First-principles data

Formula  Symmetry  Theory  Remark  ΔH_f [eV atom⁻¹]
SrPt4O8  R-3m, No. 166  PBEsol  -  -0.78
Sr2WO5  C2/c, No. 15  HSE06  -  -2.70
GaSBr  Pmn21, No. 31  r2SCAN+D4  -  -1.01
TiMoAl  P63/mmc, No. 194  HSE06  -  -0.31
stannite Zn2CuInS4  I-42m  r2SCAN  -  -0.82
Al4N2PAs  R3m, No. 160  PBEsol+D3(BJ)  doubtful: it includes the strain energy of another functional's geometry  -0.61
ordered Mg0.2Zn0.8S0.8Te0.2  R3m, No. 160  PET-MAD-S 1.6+D3(BJ) (machine-learned potential)  -  -1.04
YWB4  P6/mmm, No. 191  MS1  -  -0.40
Ta5Pt  Cmmm, No. 65  HSE06  -  -0.29
KRbNa2Se2  P4mm  rSCAN  doubtful: it includes the strain energy of another functional's geometry  -1.27
ordered BeGeP1.5As0.5  C2, No. 5  r2SCAN  -  -0.32
chalcopyrite LiGaSe2  -  r2SCAN+D4  -  -1.05
NbRh  P2/m, No. 10  HSE06  -  -0.53
MgZn2SbAs  C2/m, No. 12  LDA  doubtful: it includes the strain energy of another functional's geometry  -0.17
Zr6In3CAs2  Cm, No. 8  MACE-MPA-0 (machine-learned potential)  -  -0.63
Ti4RuAg  P4/mmm, No. 123  r2SCAN  -  -0.31
Mg3ZnTe4  R-3m  HSE06  -  -0.77
Sr2InSbO6  C2/m, No. 12  HSE06  -  -2.21
Y2Ga2Se  R-3m  PET-OMat-S (machine-learned potential)  -  -1.16
Ca2NiPtGa  Imm2, No. 44  MS-PBEl  -  -0.62
Zn6S2Te3Se  P1, No. 1  r2SCAN  -  -0.72
ordered ZnAl1.5In0.5O4  R-3m, No. 166  r2SCAN  -  -2.56
MnRuBi4  P2/m, No. 10  MACE-MPA-0 (machine-learned potential)  not the ground state  0.12
ZnAlPTe  R3m, No. 160  r2SCAN  -  -0.57
GaMg2Ge  R3m, No. 160  TM  doubtful: it includes the strain energy of another functional's geometry  0.05
Sr3CuAg2As3  R32, No. 155  PET-OMat-S (machine-learned potential)  -  -0.76
Ti2InC MAX phase  -  RPA@r2SCAN  -  -0.73
ordered Hg0.25Zn0.75S0.5Se0.5  Amm2, No. 38  PET-OMAD-S (machine-learned potential)  -  -0.58
K2H6GeO6  R-3  MACE-MPA-0 (machine-learned potential)  -  -1.49
TlSe-type In0.5Ga0.5Se  I4/mcm, No. 140  SCAN  doubtful: it includes the strain energy of another functional's geometry  -0.53
Sr4Bi2O  I4/mmm, No. 139  r2SCAN  -  -1.72
ordered Ge0.75Sn0.25Se0.25Te0.75  P4/mmm, No. 123  PBEsol  -  -0.12